Simulation summary

[HSE06] hexagonal Zr4C2SbS (space group P-6m2): formation energy = -1.25 eV per atom
[LDA] NaZnAsO4 (space group I-4) (remark: doubtful: it includes the strain energy of another functional's geometry): formation energy = -1.72 eV per atom
[PET-OMat-S (machine-learned potential)] tetragonal Pd5PtCu2 (space group I4/mmm): formation energy = -0.08 eV per atom
[r²SCAN] cubic InNiSn (space group F-43m): formation energy = -0.20 eV per atom
[PBEsol+D3(BJ)] tetragonal Al3AsSb2 (space group I-4m2): formation energy = -0.12 eV per atom
[MACE-MPA-0 (machine-learned potential)] Hf2Sn (space group I4/mcm): formation energy = -0.24 eV per atom
[r²SCAN] cubic CaCu5 (space group F-43m): formation energy = -0.03 eV per atom
[MACE-MPA-0 (machine-learned potential)] MoCo5 (space group Cmmm): formation energy = 0.05 eV per atom
[PET-OMat-S (machine-learned potential)] hexagonal La2AuSi3 (space group P-6m2): formation energy = -0.78 eV per atom
[r2SCAN+SOC] orthorhombic Zr3WSi2 (space group Fmm2): formation energy = -0.62 eV per atom
[r2SCAN+rVV10] tetragonal NbNi (space group P4/nmm): formation energy = -0.13 eV per atom [lab value: NbNi (phase not stated): formation enthalpy = -45.2 kJ/mol]
[HSE06] tetragonal ZrV3N4 (space group I4/mmm) (remark: doubtful: it includes the strain energy of another functional's geometry): formation energy = -1.11 eV per atom
[r2SCAN+rVV10] orthorhombic Mg4MnSe2Te3 (space group Imm2) (remark: not the ground state): formation energy = -1.08 eV per atom
[r²SCAN] trigonal MgYAlPb2 (space group P3m1): formation energy = -0.29 eV per atom
[PBEsol] Ti3VAl2C2 (space group P3m1): formation energy = -0.72 eV per atom
[HSE06] cubic BeHg3S4 (space group P-43m) (remark: doubtful: it includes the strain energy of another functional's geometry): formation energy = -0.40 eV per atom